Computed values

| crystal | symmetry | case | method | remark | result |
|---|---|---|---|---|---|
| strontium dialuminate | No. 15 | substitutional Hf on the Sr site (HfSr), 1 of 4 replaced | r²SCAN | doubtful: the result may have an error that comes from the set-up or the analysis | mean distance from the doped site to its 7 nearest neighbours 2.365 Å |
| germanium diselenide | No. 122 | substitutional Bi on the Ge site (BiGe), 1 of 16 replaced | r²SCAN | - | net spin moment of the cell 1 μB; largest spin moment on one atom 0.140 μB |
| ordered NaCl0.8Br0.2 | No. 12 | - | TASK | - | calculated band gap 8.0 eV |
| gold gallium selenide AuGaSe2 | No. 33 | (100) surface, slab thickness = 10.1 Å | LDA | - | ionization potential 5.6 eV |
| cesium scandium cadmium chloride CsScCdCl6 | No. 149 | (11-20) surface, slab thickness = 6.7 Å | LDA | doubtful: it includes the strain energy of another functional's geometry | surface energy 0.2 J/m2 |
| Nb-Fe-In compound NbFe2In | No. 225 | - | PET-OMat-S (machine-learned potential) | - | shear modulus (Hill average) 92.57 GPa; Young's modulus (Hill average) 237.1 GPa; elastic constant C11 292.0 GPa; elastic constant C12 124.4 GPa; elastic constant C44 98.94 GPa; Poisson's ratio (Hill average) 0.281 |
| Mg-Ni-Au compound Mg4NiAu2 | No. 166 | (10-10) surface, slab thickness = 3.9 Å | rMS-RPBEl | - | work function 3.4 eV |
| Ti-Mn-Pd-Cd compound TiMnPdCd | No. 47 | - | PBEsol | doubtful | volume 15 Å³/atom |
| Ta8CdRh23 | P4/mmm | - | r²SCAN | - | density of states within about 0.4 eV of the Fermi level 0.572 states/eV per atom |
| (110) Hf5CN4 surface | No. 12 | slab thickness = 6.0 Å | PBEsol | - | surface energy 3.0 J/m2 |
| YCuMoWO8 | No. 1 | - | vdW-DF-cx | - | volume 13 Å³/atom |
| Ba4SeTe3 | Cmmm | - | PBEsol | - | calculated widest gap near the Fermi level 1.472 eV; calculated gap between filled and empty levels 1.472 eV |
| Mn2Co3Ge | P-3m1 | (10-10) surface, 6.9 Å film | PBEsol | - | surface energy 2.7 J/m2 |
| MgCd4Se2Te3 | R3m | (11-20) surface, 4.5 Å film | HSE03 | - | calculated band gap 2.7 eV |
| Fe-Pt compound FePt3 | No. 123 | substitutional W on the Pt site (WPt) (site 2 of 2), 1 of 24 replaced | v2-sregTM | - | density of states within about 0.4 eV of the Fermi level 0.786 states/eV per atom; spin polarisation near the Fermi level 2.44 %; net spin moment of the cell 1.637 μB; largest spin moment on one atom 3.300 μB |
| magnesium platinum aluminum silicide Mg2Pt4AlSi3 | No. 115 | neutral Pt-on-Si antisite (PtSi) (8-fold site), pure-element reservoirs, 40-atom supercell | LAK | doubtful: it includes the strain energy of another functional's geometry | formation energy -1.4 eV |
| Sc-Fe-Zn compound Sc6FeZn5 | No. 12 | substitutional Y on the Sc site (YSc) (next to 1 Fe, 6 Sc and 7 Zn), 1 of 12 replaced | PBEsol | - | substitution energy 0.3 eV |
| calcium silver phosphide CaAgP | No. 189 | - | PBEsol | - | highest zone-centre vibration of the computed cell 273.1 cm⁻¹ |
| rhodium tantalum oxide RhTaO4 | No. 13 | - | PBEsol | - | electron effective mass 0.66 m_e |
| Sr2PbO4-type cadmium stannate | - | substitutional Ga on the Cd site (GaCd), 1 of 8 replaced | HSE06 | - | calculated widest gap near the Fermi level 1.567 eV; calculated gap between filled and empty levels 0.000 eV |
| vanadium molybdenum boride VMo3B4 | No. 6 | - | optB88-vdW | doubtful: it includes the strain energy of another functional's geometry | formation energy -0.5 eV/atom |
| beryllium tin antimonide BeSnSb2 | - | (110) surface slab, thickness t ≈ 11 Å (ordered-cell indices), P substitution at the outermost Sb sites | HSE06 | - | ionization potential 5.1 eV |
| La-Ag-Zn compound LaAgZn2 | No. 62 | - | SOGGA | doubtful: it includes the strain energy of another functional's geometry | formation energy -0.3 eV/atom |
| potassium iridium selenide KIrSe2 | No. 166 | (11-20) surface, slab thickness = 7.7 Å | HSE06 | - | electron affinity 2.9 eV |